Computed values

crystal, space group, method, result
C16H20Cl2FeMnN6O2, P-1, r2SCAN+rVV10, electric field gradient V_zz at O -12.4 ×10²¹ V/m²; asymmetry parameter η of the O EFG tensor 0.82; O NQCC (absolute value) 7.65 MHz; highest-frequency O NQR line 2.08 MHz; electric field gradient V_zz at Cl 4.96 ×10²¹ V/m²; asymmetry parameter η of the Cl EFG tensor 0.41
CdBeS2, P-4m2, r2SCAN, electric field gradient V_zz at Cd -8.54 ×10²¹ V/m²; asymmetry parameter η of the Cd EFG tensor 0.00; electric field gradient V_zz at Be 0.17 ×10²¹ V/m²; asymmetry parameter η of the Be EFG tensor 0.00; Be NQCC (absolute value) 0.217 MHz; highest-frequency Be NQR line 0.109 MHz
BaAtF, P4/nmm, r2SCAN+rVV10, electric field gradient V_zz at Ba 7.79 ×10²¹ V/m²; asymmetry parameter η of the Ba EFG tensor 0.00; Ba NQCC (absolute value) 44.4 MHz; highest-frequency Ba NQR line 22.2 MHz; electric field gradient V_zz at At 0.049 ×10²¹ V/m²; asymmetry parameter η of the At EFG tensor 0.00
Ca4Bi2Sb, I-42d, r2SCAN+rVV10, electric field gradient V_zz at Ca -0.61 ×10²¹ V/m²; asymmetry parameter η of the Ca EFG tensor 0.51; Ca NQCC (absolute value) 0.598 MHz; highest-frequency Ca NQR line 0.125 MHz; electric field gradient V_zz at Bi -16.8 ×10²¹ V/m²; asymmetry parameter η of the Bi EFG tensor 0.38
NiMn2Se5, Cmcm, r2SCAN+rVV10, electric field gradient V_zz at Ni -4.33 ×10²¹ V/m²; asymmetry parameter η of the Ni EFG tensor 0.49; Ni NQCC (absolute value) 17.0 MHz; highest-frequency Ni NQR line 8.81 MHz; electric field gradient V_zz at Mn 1.40 ×10²¹ V/m²; asymmetry parameter η of the Mn EFG tensor 0.32
LiYbNb2O6F, I-4m2, r2SCAN, electric field gradient V_zz at Li 0.21 ×10²¹ V/m²; asymmetry parameter η of the Li EFG tensor 0.00; Li NQCC (absolute value) 0.198 MHz; highest-frequency Li NQR line 0.099 MHz; electric field gradient V_zz at Nb 3.52 ×10²¹ V/m²; asymmetry parameter η of the Nb EFG tensor 0.11
KHfO(AsO4), C2/c, r2SCAN, electric field gradient V_zz at K -3.11 ×10²¹ V/m²; asymmetry parameter η of the K EFG tensor 0.93; K NQCC (absolute value) 4.53 MHz; highest-frequency K NQR line 2.57 MHz; electric field gradient V_zz at Hf -57.4 ×10²¹ V/m²; asymmetry parameter η of the Hf EFG tensor 0.45
Mg5Ti, Pmma, r2SCAN, electric field gradient V_zz at Ti 3.01 ×10²¹ V/m²; asymmetry parameter η of the Ti EFG tensor 0.83; Ti NQCC (absolute value) 18.0 MHz; highest-frequency Ti NQR line 3.57 MHz
CaSb6S8I4, P-1, r2SCAN+rVV10, electric field gradient V_zz at Ca -2.16 ×10²¹ V/m²; asymmetry parameter η of the Ca EFG tensor 0.16; Ca NQCC (absolute value) 2.13 MHz; highest-frequency Ca NQR line 0.454 MHz
Ba4RhNBr2, P2/m, r2SCAN+rVV10, electric field gradient V_zz at Rh 2.95 ×10²¹ V/m²; asymmetry parameter η of the Rh EFG tensor 0.09; electric field gradient V_zz at N -1.38 ×10²¹ V/m²; asymmetry parameter η of the N EFG tensor 0.84; N NQCC (absolute value) 0.680 MHz; highest-frequency N NQR line 0.652 MHz
ScNi3Zn9, C2/m, r2SCAN, electric field gradient V_zz at Sc 1.65 ×10²¹ V/m²; asymmetry parameter η of the Sc EFG tensor 0.65; Sc NQCC (absolute value) 8.80 MHz; highest-frequency Sc NQR line 1.80 MHz
LaAuSnTe3, P2_1/m, r2SCAN+rVV10, electric field gradient V_zz at La -4.87 ×10²¹ V/m²; asymmetry parameter η of the La EFG tensor 0.25; La NQCC (absolute value) 24.3 MHz; highest-frequency La NQR line 5.17 MHz; electric field gradient V_zz at Sn -6.18 ×10²¹ V/m²; asymmetry parameter η of the Sn EFG tensor 0.33